Calculated properties

Calculations on the etch step (*O)SiF3 + CHF3(g) → *OCHF2 + SiF4(g) (CHF3 breaking the last Si-O back bond; once the site has reacted with 2 HF) on a-SiO2 with 4.1 F atoms/nm² (Si site with initial Si-F bond lengths of 1.56, 1.57 and 1.57 Å and Si-O of 1.60 Å, cleavage of the 1.60 Å bond, 1.45 nm² surface cell) with HSE06-D3(BJ)//r²SCAN+rVV10 with a CCSD(T) cluster correction (remark: not checked against measurements; one patch of a glass that a learned potential made; one site of one small amorphous model; the surface is metastable, as it has a lower form) yield a ΔE_ads prior to reaction (< 0 when bound) of -0.25 eV, a reaction energy from separated reactants to separated products of 0.09 eV and a ΔE (separated reactants → adsorbed products) of -0.17 eV.